## VMo₂O₅ (space group No. 2)
r2SCAN+U results
calculated direct gap E_g^dir: 0.93 eV

## Sc₂IrO₅ (space group No. 9)
HSE results
calculated direct gap E_g^dir: 1.20 eV
mass density: 6.56 g/cm³

## Cs₃SI (space group No. 62)
HSE results
calculated direct gap E_g^dir: 2.76 eV

## LaZnO₂ (space group No. 12)
r²SCAN results
calculated direct gap E_g^dir: 0.32 eV